Simulation summary

formula  space group  case  method  result
PdAu2In3  Cmmm  -1% biaxial strain in the (100) plane  DFT-r2SCAN  longest center-to-vertex distance in the In coordination polyhedron 3.274 Å; lattice strain Δd/d_0 of the (100) planes 0.992 %
YIn2Cu3O6  C2/m  +2.4% uniaxial strain along [001]  DFT-PBEsol  longest center-to-vertex distance in the In coordination polyhedron 2.197 Å; average transverse strain -1.100 %
In5AlAs6 (indium aluminum arsenide)  Cm  +1.5% uniaxial strain along [100]  DFT-r2SCAN  longest center-to-vertex distance in the In coordination polyhedron 2.688 Å; average transverse strain -0.381 %
ordered Sc0.75Al0.125In0.125N  P2/m  -1% uniaxial strain along [010]  DFT-PBE  longest center-to-vertex distance in the In coordination polyhedron 2.285 Å; average transverse strain 0.207 %
Ni2InSb (nickel indium antimonide)  Pmn21  -  DFT-PBEsol  longest center-to-vertex distance in the In coordination polyhedron 2.804 Å
Ga2AlInN3P  Pm  -3% biaxial strain in the (001) plane  DFT-r2SCAN  longest center-to-vertex distance in the In coordination polyhedron 2.378 Å; lattice strain Δd/d_0 of the (001) planes 2.424 %
ordered In0.625Al0.375P0.875As0.125  Cm  -1.5% biaxial strain in the (001) plane  DFT-PBEsol  longest center-to-vertex distance in the In coordination polyhedron 2.589 Å; lattice strain Δd/d_0 of the (001) planes 1.625 %
ordered In0.5Ga0.5N  Cm  +1.5% uniaxial strain along [100]  DFT-PBE  longest center-to-vertex distance in the In coordination polyhedron 2.202 Å; average transverse strain -0.397 %
In7AlN8  Pm  -1% biaxial strain in the (001) plane  DFT-r2SCAN  longest center-to-vertex distance in the In coordination polyhedron 2.238 Å; lattice strain Δd/d_0 of the (001) planes 0.744 %
AgCdInSb2 (silver cadmium indium antimonide)  Cmc21  -1% biaxial strain in the (001) plane  DFT-PBE  longest center-to-vertex distance in the In coordination polyhedron 3.137 Å; lattice strain Δd/d_0 of the (001) planes 1.056 %
Sc5InN6 (scandium indium nitride)  C2/m  +0.5% biaxial strain in the (001) plane  DFT-PBE  longest center-to-vertex distance in the In coordination polyhedron 2.341 Å; lattice strain Δd/d_0 of the (001) planes -0.330 %
monoclinic indium germanate  -  +2.4% uniaxial strain along [001]  DFT-PBEsol  longest center-to-vertex distance in the In coordination polyhedron 2.218 Å; average transverse strain -0.798 %
In6Ga2Se5S3  Pm  -2.4% biaxial strain in the (001) plane  PBE+D3(BJ)  longest center-to-vertex distance in the In coordination polyhedron 2.769 Å; lattice strain Δd/d_0 of the (001) planes 1.470 %
ordered Sc0.75In0.25N  Cmmm  +2% uniaxial strain along [001]  DFT-PBE  longest center-to-vertex distance in the In coordination polyhedron 2.338 Å; average transverse strain -0.404 %
ordered In0.4Ga0.2Al0.4P  Cm  +2.25% biaxial strain in the (100) plane  DFT-PBEsol  longest center-to-vertex distance in the In coordination polyhedron 2.578 Å; lattice strain Δd/d_0 of the (100) planes -1.536 %
Ti2Au3In3  Amm2  at 4.5 GPa  DFT-PBEsol  longest center-to-vertex distance in the In coordination polyhedron 3.072 Å; relative change in volume ΔV/V_0 -3.420 %